1. HBr adsorbed on the hydroxylated (0001) surface of α-Al2O3 carrying 5.1 terminal and 5.1 bridging OH per nm², coverage 0.73 per nm², reacted: split into Br (on Al) and H (on O), 1 Br-H bond opened: ωB97M-V//r²SCAN+rVV10 (remark: not checked against measurements; other products may be lower) reactive adsorption energy from the gas (negative if exothermic) -1.18 eV
2. SiMe3Cl adsorbed on AlN(0001), with three F for every four top Al atoms, coverage 1.00 per nm², reacted: split into SiC3H9 (on F) and Cl (on Al), 1 Si-Cl bond opened: ωB97M-V//r²SCAN+rVV10 (remark: not checked against measurements; the slab has an unscreened polarization field; other products may be lower) reactive adsorption energy from the gas (negative if exothermic) -2.06 eV
3. SF6 on hydroxylated bixbyite Y2O3(111) with 3.1 bridging OH per nm², coverage 0.52 per nm², reacted: split into SF3 (unbound) and 3 × F (on Y), 3 S-F bonds opened: r²SCAN+rVV10 (remark: not checked against measurements; other products may be lower) reactive adsorption energy from the gas (negative if exothermic) -0.64 eV
4. MoCl5 adsorbed on bare rutile SnO2(110), coverage 0.78 per nm², reacted: split into MoCl3 (on O and Sn) and 2 × Cl (on Sn), 2 Mo-Cl bonds opened: HSE06-D3//r²SCAN+rVV10 (remark: not checked against measurements; depends on the slab's thickness; other products may be lower) reactive adsorption energy from the gas (negative if exothermic) -3.99 eV
5. HBr on bare germanium(111), (2×2) with adatoms and rest atoms, coverage 0.60 per nm², reacted: split into Br (on Ge) and H (on Ge), 1 Br-H bond opened: HSE06-D3//r²SCAN+rVV10 (remark: the same calculation in r2SCAN+rVV10 missed its lab check; other products may be lower) reactive adsorption energy from the gas (negative if exothermic) -2.00 eV
6. atomic N adsorbed on α-quartz SiO2(10-10) with 7.6 vicinal silanols per nm², coverage 0.76 per nm², reacted: NH (with H from the surface, on O): rev-vdW-DF2//r²SCAN+rVV10 (remark: the same calculation in r2SCAN+rVV10 missed its lab check; other products may be lower) reactive adsorption energy from the gas (negative if exothermic) -1.85 eV
7. NO adsorbed on Si(110), with one H on each top Si atom, coverage 0.80 per nm², reacted: its N on 2 Si, inserted into a surface bond, and in the surface 1 Si-Si bond opened: ωB97M-V//r²SCAN+rVV10 (remark: not checked against measurements; other products may be lower) reactive adsorption energy from the gas (negative if exothermic) -0.67 eV
8. adsorbed Si2H6 on bare Cu(100), coverage 0.99 per nm², reacted: split into 2 × SiH3 (on Cu), 1 Si-Si bond opened: r²SCAN+rVV10 (remark: this method missed its lab check; other products may be lower) reactive adsorption energy from the gas (negative if exothermic) -2.40 eV